First-principles data

hafnium trifluoride (HfF3) in Pnma by r2SCAN meta-GGA -> net magnetic moment 0.00 μB/atom
Pb2AlNi5 in I4/mmm by r2SCAN meta-GGA -> volume 16.1 Å³/atom
ScRbTe2 in R-3m by r²SCAN+rVV10 -> shear modulus 20 GPa, Young's modulus 51 GPa
ThNa2Br4Cl2 in P42/mnm by r²SCAN+rVV10 -> formation energy -2.03 eV/atom
MnN in P63/mmc, (10-10) surface by r2SCAN meta-GGA (remark: on (10−10), O next to Mn, H to N) -> energy of H2O's fragments side by side in r2SCAN -1.33 eV
V4Al2O13 in C2/m by HSE06 hybrid DFT -> formation energy -2.55 eV/atom
RbSbO3 in Pn-3 by HSE06 hybrid DFT -> calculated least direct gap 3.72 eV, calculated band gap with spin-orbit coupling 3.72 eV
Sc2TiO5 in Cmc21 by r²SCAN, of the electrons alone, at long wavelengths -> birefringence 0.037, refractive index 2.096
Mo3ON in P-3m1 by r2SCAN meta-GGA -> density 8.51 g/cm³, energy above competing phases 101 meV/atom, cohesive energy 5.65 eV/atom, states at Fermi level 0.42 per eV per atom
Ca3NaSbO6 in R-3c by r2SCAN meta-GGA -> net magnetic moment 0.00 μB/atom
zincblende boron nitride by DD-RSH-CAM -> calculated band gap by DD-RSH-CAM 6.58 eV; vs experiment: band gap 6.17 eV (cubic, single crystal, indirect, derived from free exciton emission, cathodoluminescence)
Ta5W2C5 in P4/nmm by r2SCAN meta-GGA -> shear modulus 211 GPa, Young's modulus 522 GPa
Al3MoZr2 in R-3m by r2SCAN meta-GGA -> mean energy of a set of vacancies 2.40 eV
Zr3TaC4 in C2/m, (31-1) surface by the study of adsorption in HSE06 (starting from r²SCAN's structures) -> adsorption energy of H by HSE06 -0.37 eV
Au2Rh3Th in P-3m1 by r2SCAN meta-GGA -> volume 17.4 Å³/atom
Al2Fe3Si3 in P-1, (010) facet by r²SCAN+rVV10 (remark: about 0.6 eV less on a face of like energy) -> semilocal electron affinity 4.28 eV, semilocal ionisation energy 4.69 eV